DFT results

rev-vdW-DF2 predicts that the Sb<sub>Hf</sub> defect (15-fold site) in hexagonal Hf<sub>5</sub>Si<sub>3</sub> (P6<sub>3</sub>/mcm) (site fraction 1/20) has a DOS within ~0.4 eV of E<sub>F</sub> of 0.564 states/eV per atom.
MS-B86bl gives the monoclinic Sn<sub>2</sub>In<sub>5</sub> (001) surface (C2/m) (22.1 Å thick) a computed electronic band gap of 0.00 eV.
HSE06 predicts that monoclinic Al<sub>2</sub>Mg<sub>2</sub>SrN<sub>4</sub> (Cm) has a cell length a of 11.62 Å, a length of lattice vector b of 3.311 Å, a unit cell dimension c of 8.157 Å, a mass per unit volume of 3.704 g/cm^3, a ⟨d<sub>NN</sub>⟩ of 2.011 Å and a mean Sr–neighbor distance (6 nearest neighbors) of 2.770 Å.
PET-MAD-S 1.6 (machine-learned potential) gives HfTi2Mo9 (Immm) a cell volume per atom of 16.2 Å3/atom.
r2SCAN+D3(BJ) predicts that a neutral S vacancy (site 2 of 2) in Hf3S4Te2 (P-3m1) (36-atom cell) has a DOS within ~0.4 eV of E<sub>F</sub> of 0.289 states/eV per atom.
r2SCAN predicts that a thin film exposing the (100) face of NiPd<sub>3</sub>Fe<sub>2</sub> (t<sub>film</sub> ≈ 12 Å, surface ∥ parent {112}_tet, Co replacing the outermost Fe) (remark: doubtful: the cell isn't fully relaxed) has a net spin moment of 1.30 Bohr magnetons per atom.
HSE06 gives the V<sub>Ti</sub><sup>0</sup> defect in cubic AlCuRhTi (F-43m) (periodic cell with 32 atoms) a DOS within ~0.4 eV of E<sub>F</sub> of 0.526 states/eV per atom.
mBEEF gives the orthorhombic SnTiS<sub>3</sub>Se (110) surface (Imm2) (15.1 Å thick) an ionisation energy of 6.48 eV.
LDA predicts that Sn3Ge4 (P1) has a DOS within ~0.4 eV of E<sub>F</sub> of 0.109 states/eV per atom.
PBEsol predicts that hexagonal Ni<sub>6</sub>Pt<sub>2</sub>LaCaB<sub>2</sub> (P6/mmm) has a DOS within ~0.4 eV of E<sub>F</sub> of 0.433 states/eV per atom.
r2SCAN predicts that Sr4Cu4ScAl3N4 (I4mm) has a mass per unit volume of 4.574 g/cm^3, a ⟨d<sub>NN</sub>⟩ of 2.184 Å, a cell length a of 5.382 Å, a unit cell dimension c of 19.72 Å, a mean shortest distance from Al to any other atom of 1.793 Å and a mean shortest distance from Sc to any other atom of 1.901 Å.
PBEsol+SOC predicts that hexagonal cobalt (Co) (P6/mmm) has a net spin moment of 1.61 Bohr magnetons per atom. In experiments on Co (hexagonal, P63/mmc), the saturation moment per atom is 1.715 μB (near 0 K).
r2SCAN gives Mg3IrCu (Cmcm) a DOS within ~0.2 eV of E<sub>F</sub> of 0.386 states/eV per atom.
r2SCAN+D3(BJ) gives monoclinic Zr<sub>3</sub>HfSeTe<sub>7</sub> (Pm) a cell length a of 6.841 Å, a length of lattice vector b of 3.960 Å and a unit cell dimension c of 13.40 Å.
mBEEF gives ScSnTe (P4/nmm) a DOS within ~0.4 eV of E<sub>F</sub> of 0.445 states/eV per atom.
HSE06 predicts that ordered Ba₀.₅Sr₀.₅SeO₃ (R3̄) has a cell length a of 5.860 Å and a unit cell dimension c of 18.29 Å.
HISS+SOC gives the orthorhombic Al<sub>5</sub>P<sub>2</sub>AsSb<sub>2</sub> (100) surface (Imm2) (8.2 Å thick) a computed electronic band gap of 1.94 eV.
LDA gives the tetragonal ZnCd<sub>4</sub>S<sub>4</sub>Te (100) surface (I-4m2) (6.2 Å thick) an ionisation energy of 5.26 eV.
PBEsol gives the monoclinic Ba<sub>2</sub>CN<sub>2</sub>I<sub>2</sub> (010) surface (C2/m) (9.5 Å thick) a surface energy per unit area of 0.27 J m⁻².
r2SCAN gives the orthorhombic WTi<sub>5</sub>Ge<sub>2</sub>Si<sub>2</sub> (010) surface (Cmmm) (8.7 Å thick) a surface energy per unit area of 1.31 J m⁻².
rMS-RPBEl predicts that the Al<sub>Ga</sub><sup>0</sup> defect in tetragonal Al<sub>6</sub>Ga<sub>2</sub>Sr (P4/mmm) (periodic cell with 36 atoms) has a DOS within ~0.4 eV of E<sub>F</sub> of 0.411 states/eV per atom.
PBEsol gives the trigonal Sr<sub>3</sub>SSe<sub>2</sub> (11-20) surface (P-3m1) (6.5 Å thick) a CBM depth below vacuum of 2.57 eV.
r2SCAN gives monoclinic W<sub>3</sub>LuLaO<sub>12</sub> (Cc) a ΔE<sub>f</sub> of -2.85 eV/atom.
HSE06 gives Pt2Au13 (P-1) a DOS within ~0.4 eV of E<sub>F</sub> of 0.240 states/eV per atom.